Simulation summary

Calculations on a neutral Sn vacancy (next to 2 S and 4 Se) in Sn2Ge3S2Se3 (Cm, #8) (50-atom cell, from the pure elements) with LDA (remark: doubtful: it includes the strain energy of another functional's geometry) yield a formation energy of 0.67 eV.
With HSE, we obtain for a neutral Pt vacancy (next to 3 Al, 4 Pt, 3 Sc and 1 Y) in YScPt4Al2 (P-6m2, #187) (32-atom cell, from the pure elements) (remark: doubtful: it includes the strain energy of another functional's geometry) a formation energy of 2.65 eV.
With r²SCAN, we obtain for a neutral O self-interstitial in CsAgO (I4/mmm, #139) (36-atom cell, from the pure elements) a formation energy of 0.14 eV.
With HSE, we obtain for a neutral Te vacancy in Y3GeTe2 (Immm) (30-atom cell, from the pure elements) (remark: doubtful: it includes the strain energy of another functional's geometry) a formation energy of 4.06 eV.
Calculations on a neutral Cl vacancy (next to 3 Cd) in a sheet of MgCd2Cl6 (27-atom cell, from the pure elements) with GGA-PBEsol yield a formation energy of 3.37 eV.
Calculations on a neutral Zn antisite on the Rh site in RhNiZn2 (P4/mmm, #123) (32-atom cell, from the pure elements) with OFR2 (remark: doubtful: it includes the strain energy of another functional's geometry) yield a formation energy of 0.87 eV.
Calculations on a neutral Hf self-interstitial in Hf2Ta2C3 (P-1, #2) (35-atom cell, from the pure elements) with r2SCAN+SOC (remark: doubtful: it includes the strain energy of another functional's geometry) yield a formation energy of 8.09 eV.
Calculations on a neutral S vacancy (site 6 of 7) in Be3CdZn3S7 (R3m) (42-atom cell, from the pure elements) with HSE (remark: doubtful: it includes the strain energy of another functional's geometry) yield a formation energy of 1.36 eV.
With HSE, we obtain for a neutral Co antisite on the Zn site in CoZnO2 (Pc, #7) (32-atom cell, from the pure elements) (remark: doubtful: it includes the strain energy of another functional's geometry) a formation energy of -0.02 eV.
With r²SCAN, we obtain for a neutral Gd antisite on the Mn site in GdV4Mn3O12 (Im-3, #204) (40-atom cell, from the pure elements) (remark: doubtful: it includes the strain energy of another functional's geometry) a formation energy of -2.62 eV.
With r2SCAN+D3(BJ)-ATM, we obtain for a neutral Zn-on-Te antisite (site 5 of 5) in Mg2Zn4SeTe5 (P3m1) (36-atom cell, from the pure elements) a formation energy of 4.14 eV.
Calculations on a neutral S antisite on the Te site in Ge2TeS2 (Cc, #9) (30-atom cell, from the pure elements) with revTPSS (remark: doubtful: it includes the strain energy of another functional's geometry) yield a formation energy of -0.45 eV.